Computed values

polar o-phase (Pca21) HfO2 (101) film with 8 layers of metal ions and vacuum on both sides, polarization along c, H2O adsorbed on both sides, 1 per side per 36 Å² surface cell | r²SCAN+rVV10 (remark: the same calculation in HSE06 missed its lab check; it may have no barrier to the lower form; sensitive to the arrangement of H; only metastable; the k-mesh can miss a band edge) | ionisation energy (from the bulk band edge, polarization's positive face): 5.88 eV | ionisation energy (from the bulk band edge, polarization's negative face): 8.14 eV
a free-standing (001) film of 6 cation layers cut from antipolar orthorhombic (Pbca) Hf0.5Zr0.5O2, indexed on a 10.0 × 5.2 × 5.1 Å cell, Hf and Zr in alternate planes, at -3% biaxial strain, bare | r²SCAN+rVV10 (remark: not checked against measurements; the k-mesh can miss a band edge) | ionisation energy (mean of both faces): 6.88 eV | electron affinity (mean of both faces): 3.05 eV | computed band gap (counting any surface states): 3.8 eV
polar o-phase (Pca21) ZrO2 (111) film with 2 layers of metal ions and vacuum on both sides, spontaneous polarization along c, positive termination gains 1 F⁻ and negative termination has 1 O swapped for F, both per 46 Å² | r²SCAN+rVV10 (remark: not checked against measurements; the k-mesh can miss a band edge) | ionisation energy (polarization's positive face): 7.58 eV | ionisation energy (polarization's negative face): 7.02 eV | electron affinity (polarization's positive face): 3.35 eV | electron affinity (polarization's negative face): 2.79 eV | computed band gap (counting any surface states): 4.2 eV
substrate-free film of 6 cation layers cut parallel to (0001) from a wurtzite-type AlN crystal (P63mc), 2×2 supercell, 3 Cl⁻ adsorbed on the positive surface and as many H⁺ on the negative surface per 33 Å² cell | HSE06 on r²SCAN+rVV10 geometries (remark: not checked against measurements; sensitive to the arrangement of H; the k-mesh can miss a band edge) | ionisation energy (polarization's positive face): 8.59 eV | ionisation energy (polarization's negative face): 4.04 eV | electron affinity (polarization's positive face): 5.34 eV | electron affinity (polarization's negative face): 0.80 eV | computed band gap (counting any surface states): 3.2 eV
free-standing β-Ga2O3 (100) slab (C2/m phase) with 6 cation layers, indexed on a 12.2 × 3.0 × 5.8 Å cell, 2×1 cell, with 2 × (O replaced by 2 F) on each face per 35 Å² cell | r²SCAN+rVV10 (remark: the same calculation in HSE06 missed its lab check; the k-mesh can miss a band edge) | ionisation energy (from the bulk band edge, mean of both faces): 9.36 eV
substrate-free film of 8 cation layers cut parallel to (11-20) from a wurtzite-type GaN crystal (P63mc), before adsorption | r²SCAN+rVV10 (remark: the same calculation in HSE06 missed its lab check; the k-mesh can miss a band edge) | ionisation energy (from the bulk band edge, mean of both faces): 6.11 eV